NaMgTlPb intermetallic (space group F-43m) by r2SCAN meta-GGA → mean atomic volume 25.4 Å³ per atom